{"compound": "orthorhombic Ag2Na4PSb", "space_group": "Amm2", "system": "Ge on the Sb site, 1 in 4", "method": "r²SCAN", "substitution energy E_sub [eV]": 1.74}
{"compound": "orthorhombic silver tetrathioarsenate (Ag3AsS4)", "space_group": "Pmn21", "system": "Ga on the As site, 1 in 4", "method": "PBEsol+D3(BJ)", "remark": "doubtful: it includes the strain energy of another functional's geometry", "substitution energy E_sub [eV]": -0.70}
{"compound": "monoclinic ZnCdSiO4", "space_group": "Cm", "system": "In on the Zn site (3-fold site), 1 in 4", "method": "PBEsol+D3(BJ)", "remark": "doubtful: it includes the strain energy of another functional's geometry", "substitution energy E_sub [eV]": 1.63}
{"compound": "chalcopyrite zinc silicon diphosphide", "system": "Cl on the P site, 1 in 16", "method": "PBEsol", "substitution energy E_sub [eV]": 1.35}